{"formula": "In5Al2P4As3", "sg": "R3m, no. 160", "case": "biaxially strained by +2.4% in the (0001) plane, cell otherwise fixed", "xc": "r2SCAN+D4", "theoretical E_g^dir [eV]": 0.826}
{"formula": "MgSiPSb", "sg": "I2_12_12_1, no. 24", "case": "constrained to the MgSiPAs lattice", "xc": "r2SCAN+D4+SOC", "theoretical E_g^dir [eV]": 0.610}